Simulation summary

Crystal	Symmetry	Case	Functional	Remark	Result
niobium monoarsenide	No. 109	suspended (001)-oriented film, 0.59 nm in thickness,, asymmetric slab of 4 atomic layers, Nb-terminated top surface	DFT (r2SCAN)	magnetic here, unlike the bulk, perhaps spuriously	largest atomic magnetic moment 1.27 μB; lowest atomic magnetic moment (negative if opposed to the largest) -0.05 μB; net sum of the atomic magnetic moments (per 4-atom cell) 1.29 μB
one Cs atom on a suspended graphene membrane with a four-atom pore made by removing one C and the three atoms bonded to it	-	-	rev-vdW-DF2 on r2SCAN+rVV10 geometries	the same calculation in r2SCAN+rVV10 missed its lab check	binding energy (at its deepest site, against the free atom, positive if bound) 2.99 eV; energy relative to the free atom (at the transition state for passing through) 3.97 eV; energy relative to an adatom on the pristine sheet (at its deepest site) -1.46 eV; energy relative to an adatom on the pristine sheet (at the transition state for passing through) 5.50 eV
bare Mo(110) slab	-	surface Mo atom (bonded to 10 Mo, and to Cl and Ti of the adsorbate; level with the adsorbate-free surface's top heavy atom; one of 4 alike) beside reacted TiCl4 (split into Cl2Ti (on Mo) and 2 × Cl (on Mo)), coverage 0.89 × 10¹⁴ cm⁻²	PBEsol ΔSCF on r2SCAN+rVV10 geometries	its lab check passed, but had no case like this; other products may be lower	core-level Mo 3d5/2 binding energy (from the Fermi level, calibrated to one measured line) 227.65 eV; core-level Mo 3d5/2 binding-energy shift (relative to the substrate's own line) -0.25 eV
gas-phase ion-pair formation e⁻ + WCp(NO) → WCp⁺ + NO⁻ + e⁻	-	-	B2GP-PLYP-D3(BJ)//ωB97X-D3(BJ)	not checked against measurements; a ground state's spin is unsure	thermochemical threshold energy at 0 K 9.92 eV
W(110) (clean surface)	-	tetrakis(ethylmethylamido)hafnium adsorbed on a full inhibitor layer of butanethiol (bound by BuSH → C4H9* + S* + ½ H2; 2.7 per nm²), cell footprint 1.48 nm²	transition-state theory on optB88-vdW//r2SCAN+rVV10	not checked against measurements; its electronic state is in doubt; with estimated vibrations	Arrhenius activation energy of molecular desorption (250 °C) 1.24 eV; log10 of the rate constant of molecular desorption in s⁻¹ (150 °C) 5.6; log10 of the rate constant of molecular desorption in s⁻¹ (250 °C) 8.5; log10 of the rate constant of molecular desorption in s⁻¹ (350 °C) 10.4
CuAl	No. 12	(2 0 1) face, outer planes as cut: AlCu/Al/Al/Al2Cu at depths of 0.0/0.1/0.8/1.6 Å, axes: 12.1 × 4.1 × 6.9 Å	rev-vdW-DF2	not checked against measurements	work function 4.66 eV
bond scission in a free HfF2(OH)2 molecule to form HfF2(OH) and OH	-	-	PBE0-D3(BJ)//ωB97X-D3(BJ)	not checked against measurements	bond dissociation energy at 0 K 5.57 eV
Cu(111) (clean surface)	-	hexafluoroacetylacetone (enol) adsorbed, 10 Pa gas pressure, 0.88 nm² cell	transition-state theory on r2SCAN+rVV10	-	log10 of the equilibrium fractional coverage by the intact molecule, ignoring reactions (250 °C) -6.5
dried amorphous SiO2, with strained, exposed Si and 1.4 free OH per nm²	-	reaction O-H* + Ru(tmm)(CO)3 → O-Ru(CO)3(tmm·H)* (Ru(tmm)(CO)3 = tricarbonyl(trimethylenemethane)ruthenium) at a full inhibitor layer of aniline (bound by aniline → C6H6N* + H*; 1.4 per nm²), 1.45 nm² cell	HSE06-D3(BJ)//r2SCAN+rVV10	not checked against measurements; a higher saddle may lie on the way; an unconfirmed saddle; one patch of a glass that a learned potential made; the slab has a lower form	transition-state energy (relative to the separated reactants) 0.55 eV; activation barrier (from the adsorbed state) 1.29 eV; shift of the transition-state energy by the inhibitor (inhibited less uninhibited surface, each at its best site) 0.36 eV
(011) twin boundary in C54 TiSi2	-	with a the shortest axis and c the longest	DFT (r2SCAN)	not checked against measurements	grain boundary energy 0.273 J/m²; excess volume per area 0.12 Å
adsorbed Al(C2H5)3 on NiAl(110) (mixed Al/Ni termination, CO precoverage 6.4 nm⁻²)	-	0.94 nm² of surface per periodic cell	rev-vdW-DF2	this method missed its lab check on clean surfaces	adsorption energy (negative if bound) -0.77 eV
O_i defect in amorphous In-Ga-Zn oxide, cation ratio In:Ga:Zn = 1:3:6	-	at a site where it rests at charge 0 as a peroxide ion, with O bonded to Zn at 1.97 Å, In at 2.19 Å, and O bonded to Ga at 1.86 Å, Zn at 2.13 Å, Zn at 2.23 Å, Fermi level at the conduction band minimum, against ½O2	DFT (r2SCAN)	a learned potential made the glass; not checked against measurements, and a related check on crystals missed; one site in one model	formation energy (charge 0) 0.26 eV; formation energy (charge -2) -1.82 eV